With r2SCAN on r2SCAN+rVV10 geometries, we obtain for a C atom (in C5H7O2; bonded to O and 2 C; one of 2 alike) of reacted acetylacetone (enol) (split into C5H7O2 (on In) and H (on O)) on fluorinated (111) face of bixbyite-structured In2O3 carrying 3.4 bridging fluorine atoms per square nanometer (θ = 0.56 nm⁻²) (remark: other products may be lower) a Bader charge on C in the ground state of 0.72 e, a Bader charge of C with the core hole (hole charge included) of -0.37 e, an adsorbate's uptake of Bader electrons in response to core ionisation (overstates the charge transfer) of 0.20 and a peak-to-peak variation of the initial-state carbon 1s shift among like atoms of 0.08 eV. Calculations on a C atom (bonded to 3 H and Al; one of 2 alike) of intact adsorbed AlHMe2 on bare TiN(100) (coverage 0.86 per nm²) with r2SCAN on r2SCAN+rVV10 geometries yield a Bader charge on C in the ground state of -0.66 e. With r2SCAN on r2SCAN+rVV10 geometries, we obtain for a C atom (bonded to 3 H and C) of intact adsorbed acetic acid on clean anatase-TiO2(101) slab (θ = 0.86 nm⁻²) a Bader charge on C in the ground state of -0.01 e, a Bader charge of C with the core hole (hole charge included) of -1.13 e and an adsorbate's uptake of Bader electrons in response to core ionisation (overstates the charge transfer) of 0.11. With r2SCAN on r2SCAN+rVV10 geometries, we obtain for a C atom (bonded to O and 2 C) of intact adsorbed hexafluoroacetylacetone (enol) on hydroxylated hexagonal La2O3(0001) with a surface OH concentration of 10.0 × 10¹⁴ cm⁻² (θ = 0.83 nm⁻²) (remark: one of several forms of this termination; the surface is metastable, as it has a lower form; a bond of the surface opens) a Bader charge on C in the ground state of 0.65 e. With r2SCAN on r2SCAN+rVV10 geometries, we obtain for a C atom (in a molecule with no bond to the surface; bonded to 2 H and 2 C) of intact adsorbed EtCOOH on NH2/NH-terminated β-Si3N4(0001) with 6.0 NH2 nm⁻² and 6.0 NH nm⁻² (θ = 0.67 nm⁻²) a Bader charge on C in the ground state of 0.00 e, a Bader charge of C with the core hole (hole charge included) of -1.07 e and an adsorbate's uptake of Bader electrons in response to core ionisation (overstates the charge transfer) of 0.07. Calculations on a C atom (bonded to 3 C and Ru; one of 2 alike) of intact adsorbed Ru(EtCp)2 on hydroxylated monoclinic ZrO2(-111), with 4.5 bridging OH per nm² (coverage 0.75 per nm²) with r2SCAN on r2SCAN+rVV10 geometries yield a Bader charge on C in the ground state of -0.12 e, a Bader charge of C with the core hole (hole charge included) of -1.19 e and an adsorbate's uptake of Bader electrons in response to core ionisation (overstates the charge transfer) of 0.07. Calculations on a C atom (in C2CoNO3; bonded to O and Co) of reacted Co(CO)3(NO) (split into C2CoNO3 (on Ir) and CO (on Ir)) on bare Ir(111) slab (θ = 0.98 nm⁻²) with r2SCAN on r2SCAN+rVV10 geometries (remark: other products may be lower) yield a Bader charge on C in the ground state of 1.00 e, a Bader charge of C with the core hole (hole charge included) of 0.37 e and an adsorbate's uptake of Bader electrons in response to core ionisation (overstates the charge transfer) of 0.96. With r2SCAN on r2SCAN+rVV10 geometries, we obtain for a C atom (bonded to 3 H and C) of intact adsorbed EtNH2 on bare RuAl(110) surface (θ = 1.00 nm⁻²) a Bader charge on C in the ground state of 0.06 e, a Bader charge of C with the core hole (hole charge included) of -1.11 e and an adsorbate's uptake of Bader electrons in response to core ionisation (overstates the charge transfer) of 0.37.